DFT results

1. TS3 for Ti–O cleavage by HF in the TiO2 cluster model Ti(OH)3-OTi(OH)3 in aqueous solution, no further explicit waters, etchant at 1 mol/L, a path on which the metal first binds the new group; at this point: Ti-O breaks: ωB97M-V/SMD//B3LYP-D4 Ti-O Wiberg bond order (bond to the leaving group) 0.06, intrinsic atomic orbital charge on the central Ti 1.57 e, intrinsic atomic orbital charge on the leaving O -0.77 e
2. monoclinic HfO2 in P21/c, Fe in an interstitial position, net spin moment: 4 μB for charge +2, 3 μB for charge +1: DD-r2SCAN mass-weighted displacement ΔQ between the charge states (+2/+1) 2.10 amu^½ Å, largest displacement of an atom between the charge states (+2/+1) 0.13 Å
3. IrO2 in P42/mnm, V migration by the vacancy mechanism, on Ir's site, paired with a vacancy of Ir: RPBE on r2SCAN geometries (remark: the same calculation in r2SCAN missed its lab check) activation energy of diffusion at a fixed vacancy concentration 3.49 eV
4. rutile O2Sn, In–Sb complex (In_Sn–Sb_Sn), charge +1, spin 1/2, about Cs symmetry, nucleus: Sn with 6 O at 2.01 to 2.17 Å, 2.17 Å from the atom with the most spin: PBEsol on HSE06 geometries net spin on the atom (in its Voronoi cell) -0.005 electrons
5. HfO4Zr in Pc, Mg on the Hf site, polar orthorhombic polymorph, Hf/Zr ordered in alternate (001) layers, net charge -1, local symmetry C1: HSE06 at r2SCAN's lattice mean distance from Mg to 5 O neighbours (for the defect's Mg) 2.124 Å
6. InGaZnO4 with an amorphous structure, O atom (bonded to 3 In, 1 Ga and 1 Zn; 3.91 Å from the defect) at an O vacancy (charge +2; the missing O was bonded to 2 Ga and 1 Zn; nearest metals Zn at 2.1 Å, Ga at 2.4 Å, Zn at 2.9 Å, Ga at 2.9 Å and In at 3.1 Å): HSE06 on r2SCAN geometries (remark: such values missed their lab check; a learned potential made the glass) quadrupole coupling C_Q of ¹⁷O 0.75 MHz
7. cleavage of Hf-O in Hf(OH)3-OTi(OH)3 (cluster model for doped/mixed HfO2) by HCl, in water, 3 extra explicit H2O, [etchant] = 1 M (pre-associated), not the lowest path found, metal first coordinates the incoming group: PBE0-D3(BJ)/SMD//B3LYP-D4 (remark: this method missed its lab check; the metal has fewer neighbors than in many solids, so may react far more easily than its film; the metal may hold too few waters; ωB97M-V's barriers on metals are below measured ones; forms with a further bridge, which can be much lower, were left out) Gibbs energy barrier at 25 °C (largest rise from the reactants or any minimum reached first) 78.4 kJ/mol
8. 4H-SiC in P63mc, Be on Si's site next to Ti on Si's site, 4H polytype, charge 0, spin 1, on the hexagonal site of Si and the quasi-cubic site of Si, about Cs symmetry, nucleus: Ti with 4 C at 1.99 to 2.06 Å, part of the defect, 4.33 Å from the atom with the most spin: PBEsol on HSE06 geometries (remark: transition-metal guests' couplings missed their lab check; the orbital term is left out, and may be large) axial ⁴⁷Ti hyperfine coupling b (A∥ = a + 2b) -1.52 MHz